DFT results

Crystal; Space group; System; Method; Result; observed
Nb2AlC MAX phase; -; -; PET-OMAD-S (machine-learned potential); cell volume per atom 14.3 Å^3/atom; -
Pb2SnTiO6; Fm-3m; -; PBE; cell volume per atom 13.5 Å^3/atom; -
LuGaAl2O6; Cm; -; rSCAN; calculated bandgap energy 3.98 eV; -
ordered HgTe0.5S0.5; Fmmm; external pressure of 4 GPa; PBEsol; cell volume per atom 23.0 Å^3/atom; -
MnAu2; I4/mmm; biaxial ε∥ = -3%, (001) plane; PBEsol; magnetic moment per atom 1.33 Bohr magnetons per atom; unstrained MnAu2 (I4/mmm): saturation moment per atom = 1.16 μB (in a saturating field, field-induced ferromagnetic state, above 20 kOe)
InAl5As6; Pmm2; -; SevenNet-0 (machine-learned potential); bulk modulus K 62 GPa; -
Al6As5Sb; P3m1; -; PBE; cell volume per atom 24.6 Å^3/atom; -
VPt3SSe7; P3m1; -; PBE+D3(BJ); "density 8.578 g/cm^3; average nearest-neighbor distance 2.499 Å; lattice parameter along the a axis 3.695 Å; length of lattice vector c 19.99 Å; average distance from the V site to its 6 nearest neighbors 2.500 Å"; -
Mg2ZnO3; P3m1; biaxial ε∥ = -1.6%, (0001) plane; mBJ; hole conductivity effective mass (directional harmonic mean) 1.450 m0; -
Mn9Ag2CuO16; C222; -; PBE+U; largest local spin magnetic moment μ_spin 4.570 Bohr magnetons; -
SnGe2Te3; P4/mmm; -; r²SCAN; "density 6.246 g/cm^3; average nearest-neighbor distance 3.009 Å; lattice parameter along the a axis 4.331 Å; length of lattice vector c 18.34 Å; average distance from the Te site to its 6 nearest neighbors 3.060 Å"; -
ZrTaTi2Si4; Pmmm; -; PET-OMAD-S (machine-learned potential); cell volume per atom 15.4 Å^3/atom; -
Al3P2As; P3m1; -; PBE; εs 10.8; -
ordered Hf0.5Zr0.5O2; P2_12_12; -; SevenNet-0 (machine-learned potential); cell volume per atom 12.7 Å^3/atom; -
Cu2PdH2; I4/mmm; -; LDA; density of states within about 0.2 eV of the Fermi energy 0.233 states/eV per atom; -
ordered Hf0.75Ti0.25O2; P-4m2; -; HSE06; calculated bandgap energy 3.90 eV; -